DFT results

## Y6CuSb2 [P-62m]
r2SCAN+rVV10 results
plasma frequency: 2.21 eV
√⟨v_F²⟩: 2.78 ×10⁵ m/s
product of electrical resistivity ρ and carrier mean free path λ: 30.6 ×10⁻¹⁶ Ω m²
minimum unscreened plasma frequency: 1.51 eV
largest principal plasma frequency: 3.18 eV
figure of merit ρλ along the optimal transport axis: 15.0 ×10⁻¹⁶ Ω m²

## Ca3AgIn3Sn2 [P-62m]
r²SCAN results
plasma frequency: 3.19 eV
√⟨v_F²⟩: 7.03 ×10⁵ m/s
product of electrical resistivity ρ and carrier mean free path λ: 35.6 ×10⁻¹⁶ Ω m²
minimum unscreened plasma frequency: 3.05 eV
largest principal plasma frequency: 3.45 eV
figure of merit ρλ along the optimal transport axis: 27.8 ×10⁻¹⁶ Ω m²